Simulation summary

1. trigonal TiMo2VS8 in P3m1, #156, Sc_Mo (site 1 of 2), 1 in 6: DFT-r2SCAN (remark: doubtful: it includes the strain energy of another functional's geometry) substitution energy E_sub -0.17 eV